Computed values

Within PBEsol, the band of the bend of OH bonded to Si (mixed with the Si-O stretch of OH bonded to Si; one mode per cell) at the reacting site before the step O-HfCl3* + H2S → O-HfCl2(SH)* + HCl (earlier: HfCl4 binds at O-H and loses Cl as HCl) on (101) surface of α-cristobalite SiO2 with 4.9 Q³ silanols/nm² (lateral cell size 1.6 nm²) (remark: such values missed their lab check in r2SCAN+rVV10) is found to have a band position (harmonic approximation) of 908 cm⁻¹.
Within PBEsol, the band of the wag of SiH2 bonded to Cl and Si (one mode per cell) at the reacting site before the step SiH2Cl* → SiH* + HCl(g) (at two bonded surface atoms (Si-SiH2Cl and Si-H)) on otherwise H-covered Si(110) (1.3 nm² cell) is found to have a band position (harmonic approximation) of 753 cm⁻¹.
A gain peak (mostly the symmetric C-H stretch of CH2 bonded to C and Zn) in the infrared difference spectrum (after less before, reacting groups only, field normal to the surface, 20 cm-1 line width) of the step O-H* + ZnEt2 → O-ZnEt* + C2H6 on hydroxylated monoclinic HfO2(-111) with terminal and bridging OH densities of 2.3 and 2.3 nm⁻² respectively (lateral cell size 1.3 nm²) was studied in r2SCAN+rVV10 (remark: such values missed their lab check in r2SCAN+rVV10; the product may have lower forms), where its band position (harmonic approximation) equals 3011 cm⁻¹.
The band of the scissor of NH2 bonded to Hf and Si (mixed with the scissor of NH2 bonded to Hf; 4 modes per cell) at the reacting site after the step N-HfCl3* + NH3 → N-HfCl2(NH2)* + HCl (earlier: HfCl4 binds at N-H and loses Cl as HCl) on β-Si3N4(0001) (NH2: 6.0 nm⁻², NH: 6.0 nm⁻²) (lateral cell size 1.5 nm²) was studied in rev-vdW-DF2 (remark: such values missed their lab check in r2SCAN+rVV10; the product may have lower forms), where its intensity-weighted band center in the harmonic approximation equals 1510 cm⁻¹.